beta-N4Si3, phosphorus replacing silicon neighboring titanium replacing silicon, charge 0, spin 1/2, about C1 symmetry; DD-PBE0 on HSE06 geometries; sum of N atomic spin populations 0.10 electrons; sum of P atomic spin populations 0.01 electrons; sum of Si atomic spin populations 0.06 electrons; sum of Ti atomic spin populations 0.83 electrons